DFT results

Crystal & Symmetry & System & Theory & Remark & Result & experimental value \\
\hline
TiNb$_3$WC$_5$ & #160 & - & GGA-PBEsol & - & electronic DOS in a window of about ±0.2 eV centered on the Fermi energy 0.348 states/eV per atom & - \\
Bi2Sb2As3Br3 & Cm & -2.4% uniaxial strain along [010] & LDA & - & electronic DOS in a window of about ±0.2 eV centered on the Fermi energy 0.263 states/eV per atom & - \\
NbMoRu$_6$ & #123 & biaxially strained by +3% in the (001) plane, cell otherwise fixed & LAK & - & electronic DOS in a window of about ±0.2 eV centered on the Fermi energy 1.071 states/eV per atom & - \\
PtRuGeSi & #26 & - & r²SCAN & doubtful & electronic DOS in a window of about ±0.2 eV centered on the Fermi energy 0.077 states/eV per atom & - \\
α-MnTe & #194 & (0001) plane strained biaxially by -1% & GGA-PBEsol & doubtful & electronic DOS in a window of about ±0.2 eV centered on the Fermi energy 0.151 states/eV per atom & - \\
ThRu3Si2 & P6/mmm & +3% biaxial strain in the (11-20) plane & LDA & - & electronic DOS in a window of about ±0.2 eV centered on the Fermi energy 0.739 states/eV per atom & - \\
InVP2Br2 & P-6m2 & (0001) biaxial strain, ε = -0.5% & LDA & - & electronic DOS in a window of about ±0.2 eV centered on the Fermi energy 0.569 states/eV per atom; strain energy E$_s$ 0.469 meV atom⁻¹; average of the two in-plane principal stresses (tension taken as positive) -0.687 GPa & - \\
Zn$_2$SSe & #38 & with the lattice vectors of Sn$_2$SSe & LDA & doubtful & electronic DOS in a window of about ±0.2 eV centered on the Fermi energy 0.036 states/eV per atom & - \\
In$_5$Sn & #155 & (0001) plane strained biaxially by -2% & GGA-PBEsol & doubtful: the k-mesh, or the interpolation on it, may be too coarse & electronic DOS in a window of about ±0.2 eV centered on the Fermi energy 0.524 states/eV per atom & - \\
TaNbC2 & P-6m2 & - & rSCAN & - & electronic DOS in a window of about ±0.2 eV centered on the Fermi energy 0.807 states/eV per atom; average electron speed at the Fermi level 3.547 10⁵ m/s & - \\
SnTiMoSe$_6$ & #8 & - & LDA & doubtful & electronic DOS in a window of about ±0.2 eV centered on the Fermi energy 0.432 states/eV per atom & - \\
ZrTi2N3 & Immm & - & GGA-PBEsol & - & electronic DOS in a window of about ±0.2 eV centered on the Fermi energy 0.410 states/eV per atom & - \\
ScPb$_2$PS$_6$ & #225 & - & vdW-DF2 & - & electronic DOS in a window of about ±0.2 eV centered on the Fermi energy 0.716 states/eV per atom & - \\
Li2IrGa & F-43m & - & GGA-PBE & - & electronic DOS in a window of about ±0.2 eV centered on the Fermi energy 0.290 states/eV per atom; average electron speed at the Fermi level 8.270 10⁵ m/s & - \\
BaHfH6 & R-3m & - & optB88-vdW & - & electronic DOS in a window of about ±0.2 eV centered on the Fermi energy 0.079 states/eV per atom & - \\
ReB$_4$ & #71 & - & LDA & - & electronic DOS in a window of about ±0.2 eV centered on the Fermi energy 0.208 states/eV per atom & - \\
Sb & Pm-3m & at 1 GPa & LDA+SOC & doubtful & electronic DOS in a window of about ±0.2 eV centered on the Fermi energy 0.475 states/eV per atom & - \\
4H-Ag & P63/mmc & -0.75% uniaxial strain along [1-100] & SCC-DFTB (tight binding) & - & electronic DOS in a window of about ±0.2 eV centered on the Fermi energy 0.346 states/eV per atom; average electron speed at the Fermi level 11.29 10⁵ m/s; strain energy E$_s$ 0.235 meV atom⁻¹; uniaxial tensile stress (negative in compression) -0.460 GPa & - \\
CuPt-ordered Ga$_2$AsSb & #160 & - & LDA+SOC & - & electronic DOS in a window of about ±0.2 eV centered on the Fermi energy 0.041 states/eV per atom & - \\
ScGe$_2$GaTe$_5$ & #156 & with the lattice vectors of ScGe$_2$SbTe$_5$ & r²SCAN & - & electronic DOS in a window of about ±0.2 eV centered on the Fermi energy 0.328 states/eV per atom & - \\
GaBSb$_2$ & #160 & - & vdW-DF-C09 & doubtful & electronic DOS in a window of about ±0.2 eV centered on the Fermi energy 0.038 states/eV per atom & - \\
Bh CoPt & P-6m2 & - & GGA-PBE & - & electronic DOS in a window of about ±0.2 eV centered on the Fermi energy 0.954 states/eV per atom; average electron speed at the Fermi level 3.811 10⁵ m/s; degree of spin polarisation around E$_F$ -64.37 %; highest spin magnetic moment among all atomic sites 1.891 μ_B & CoPt (CuAuI type, P4/mmm): ordered moment 1.6 μB (for Co, atomically ordered) \\
CoNiCu$_2$ & #156 & - & GGA-PBEsol & - & electronic DOS in a window of about ±0.2 eV centered on the Fermi energy 0.666 states/eV per atom; degree of spin polarisation around E$_F$ -34.93 %; highest spin magnetic moment among all atomic sites 1.664 μ_B & - \\
LiC & #194 & - & GGA-PBE & - & electronic DOS in a window of about ±0.2 eV centered on the Fermi energy 0.447 states/eV per atom & - \\
fcc CrH$_2$ & - & - & LDA & not the ground state & electronic DOS in a window of about ±0.2 eV centered on the Fermi energy 0.713 states/eV per atom; average electron speed at the Fermi level 3.094 10⁵ m/s; highest spin magnetic moment among all atomic sites 0.000 μ_B & - \\
ScGaAl$_2$P$_4$ & #123 & (001) plane strained biaxially by +3% & MS2 & - & electronic DOS in a window of about ±0.2 eV centered on the Fermi energy 0.259 states/eV per atom & - \\
MnFeNi$_6$ & #225 & (001) plane strained biaxially by -2.25% & LDA & - & electronic DOS in a window of about ±0.2 eV centered on the Fermi energy 0.884 states/eV per atom; degree of spin polarisation around E$_F$ -19.85 %; highest spin magnetic moment among all atomic sites 3.009 μ_B & - \\
cubic ReO$_3$ & - & biaxially strained by +1.5% in the (110) plane, cell otherwise fixed & TPSS & doubtful & electronic DOS in a window of about ±0.2 eV centered on the Fermi energy 0.236 states/eV per atom & - \\
TiMoGe$_2$ & #187 & - & optB88-vdW & - & electronic DOS in a window of about ±0.2 eV centered on the Fermi energy 0.642 states/eV per atom; average electron speed at the Fermi level 3.422 10⁵ m/s & - \\
ZrZnP & #189 & - & revTPSS & - & electronic DOS in a window of about ±0.2 eV centered on the Fermi energy 0.568 states/eV per atom & - \\
Nb$_2$AlC MAX phase & - & (11$\bar{2}$0) plane strained biaxially by -1% & GGA-PBEsol & - & electronic DOS in a window of about ±0.2 eV centered on the Fermi energy 0.388 states/eV per atom; strain energy E$_s$ 3.188 meV atom⁻¹; average of the two in-plane principal stresses (tension taken as positive) -3.659 GPa & - \\
Mg$_2$TlAl & #216 & - & PBEsol+D3(BJ)-ATM & - & electronic DOS in a window of about ±0.2 eV centered on the Fermi energy 0.418 states/eV per atom & - \\